Simulation summary

| formula | space group | case | theory | remark | result |
|---|---|---|---|---|---|
| HfZrO₄ | Pc | defect pair of the H interstitial and a Ta-for-Hf substitution, total spin moment of 0 μB in the 0 charge state and 1 μB in the -1 charge state, with a metastable structure in the -1 charge state | HISS | from an extrapolated curve; such barriers missed their lab check, and real ones can be far lower | classical electron capture barrier at charge 0 from the configuration coordinate diagram 0.01 eV |
| wurtzite GaN | P63mc | P on N's site next to interstitial Ga, net spin 0 μB at charge +3 and 1 μB at charge +2, in a metastable form at charge +3 | DFT (r2SCAN) | one charge is never the lowest (negative U); from an extrapolated curve; such barriers missed their lab check, and real ones can be far lower | classical electron capture barrier at charge +3 from the configuration coordinate diagram 0.16 eV |
| zinc blende ZnSe | F4̄3m | Se antisite on the Zn site, net spin moment: 0 μB for charge 0, 1 μB for charge -1 | DD-r²SCAN | a lower electronic state was found; one vibration describes it poorly; such barriers missed their lab check, and real ones can be far lower | classical electron capture barrier at charge 0 from the configuration coordinate diagram 0.01 eV; activation barrier for capture of an electron at charge 0, Marcus model 0.01 eV; Marcus-theory energy barrier to hole capture, initial charge -1 0.20 eV |
| diamond-cubic Ge | Fd3̄m | defect pair of the Li interstitial and the vacancy, net spin moment: 1 μB for charge -2, 0 μB for charge -3 | hybrid DFT (HSE06) | from an extrapolated curve; such barriers missed their lab check, and real ones can be far lower | classical electron capture barrier at charge -2 from the configuration coordinate diagram 0.00 eV |
| w-AlN | - | defect pair of the H interstitial and a Ca-for-Al substitution, net spin moment: 1 μB for charge +1, 0 μB for charge 0 | DFT (r2SCAN) | such barriers missed their lab check, and real ones can be far lower | classical hole-capture energy barrier from the crossing of the configuration-coordinate curves, initial charge 0 0.10 eV |
| InGaZnO₄ | P2/m | defect pair of a N-for-O substitution and a Li-for-Zn substitution, with an ordered cation distribution, O site with local environment 2 Ga + 2 Zn, mean neighbour distance 2.03 Å, net spin moment 1 μB when the charge is +3 and 2 μB when it is +2, in a metastable geometry when it is +3 | DD-r²SCAN | it has rearranged away from the named sites; one charge is never the lowest (negative U); such barriers missed their lab check, and real ones can be far lower | classical hole-capture energy barrier from the crossing of the configuration-coordinate curves, initial charge +2 0.23 eV |
| tetragonal rutile SnO₂ | - | C-for-O substitution, net spin moment of 0 μB for the +4 charge state and 1 μB for the +3, metastable (not ground-state) structure at +4 and +3 | DFT (r2SCAN) | it has rearranged away from the named sites; one charge is never the lowest (negative U); the same atoms are lower as another defect; such barriers missed their lab check, and real ones can be far lower | classical hole-capture energy barrier from the crossing of the configuration-coordinate curves, initial charge +3 0.02 eV |
| tetragonal SrTiO3 | I4/mcm | Co on Ti's site, net spin 3 μB at charge 0 and 4 μB at charge -1, in a metastable form at charge 0 | DD-r²SCAN | depends on the cell's size; may include a distortion of the host itself; such barriers missed their lab check, and real ones can be far lower | classical electron capture barrier at charge 0 from the configuration coordinate diagram 0.67 eV |
| monoclinic HfO2 | P21/c | Ca on Hf's site next to a vacancy of O, on the O site with 3 Hf neighbours at a mean 2.08 Å, net spin 0 μB at charge 0 and 1 μB at charge -1, in a metastable form at charge -1 | DFT (r2SCAN) | such barriers missed their lab check, and real ones can be far lower | classical electron capture barrier at charge 0 from the configuration coordinate diagram 0.01 eV; activation barrier for capture of an electron at charge 0, Marcus model 0.01 eV |
| cubic Y₂O₃ | - | Sn-for-Y substitution, at the Y site with 6 O neighbors (average distance 2.28 Å), spin moment 1 μB in the 0 charge state and 0 μB in the -1 charge state | DFT (r2SCAN) | one charge is never the lowest (negative U); such barriers missed their lab check, and real ones can be far lower | classical electron capture barrier at charge 0 from the configuration coordinate diagram 0.08 eV; activation barrier for capture of an electron at charge 0, Marcus model 0.05 eV |
| zinc blende SiGe | F4̄3m | defect pair of the H interstitial and a Ge-site vacancy, ordered compound, not a random alloy, M_tot(q = -1) = 0 μB, M_tot(q = -2) = 1 μB | hybrid DFT (HSE06) | the same atoms are lower as another defect; the spin is unsure; from an extrapolated curve; such barriers missed their lab check, and real ones can be far lower | classical hole-capture energy barrier from the crossing of the configuration-coordinate curves, initial charge -2 0.84 eV |
| zinc-blende InP | F-43m | In on P's site, net spin 2 μB at charge 0 and 1 μB at charge -1 | DFT (r2SCAN) | from an extrapolated curve; such barriers missed their lab check, and real ones can be far lower | classical electron capture barrier at charge 0 from the configuration coordinate diagram 0.00 eV; classical hole-capture energy barrier from the crossing of the configuration-coordinate curves, initial charge -1 0.43 eV |